DFT results

With r2SCAN+D3(BJ), we obtain for 2H-WS2 (space group P63/mmc) (-3% uniaxial strain along [1-100]) a lattice parameter a of 3.104 angstrom, a c-axis lattice parameter of 12.45 angstrom, a D_calc of 7.786 g/cm³, a mean nearest-neighbor separation of 2.381 angstrom, a min. W–1NN distance of 2.381 angstrom and a maximum first-shell W–neighbour separation r_max of 2.406 angstrom. In experiments on unstrained WS2 (P63/mmc), the density is 7.6 g/cm³. In experiments on unstrained WS2 (hexagonal, P63/mmc), a = 3.155, c = 12.35 Å.
With OFR2, we obtain for Mo2BP (space group P63/mmc) (on the lattice of Ta2BP) a theoretical energy gap of 0.00 eV.
Calculations on MgScPdZn (space group #44) with DFT (PBEsol) yield an average volume per atom of 16.9 Å³ per atom.
Calculations on MgPb2SnS4 (space group P2/m) with PET-OMat-S (machine-learned potential) yield a formation energy of -0.68 eV per atom.
With GW (G0W0 from r2SCAN), we obtain for B3 beryllium monosulfide (-0.5% biaxial strain in the (111) plane) a theoretical energy gap of 4.67 eV. In experiments on unstrained BeS (F-43m), the band gap is 5.5 eV.
With hybrid DFT (HSE06), we obtain for PtGe (platinum monogermanide) (space group #44) a theoretical energy gap of 0.00 eV. As measured, PtGe (B31, Pnma) has a band gap of 0 eV (a metal, no gap).
With DFT (PBEsol), we obtain for TiMoWAl (space group P4mm) a minimum optical phonon frequency ω_min at the Γ point (imaginary modes negative) of 177.3 cm⁻¹, an e-ph resistivity at 300 K (I ∥ ab) of 21.77 micro-ohm cm, a phonon-limited electrical resistivity ρ_c at 300 K of 53.17 micro-ohm cm, an e-ph coupling constant of 0.228 and an electronic mean free path ℓ at 300 K of 6.665 nm.
Calculations on TaTi2W3 (space group Amm2) with WC yield an electronic density of states near the Fermi level (within about 0.2 eV) of 1.273 states/eV per atom.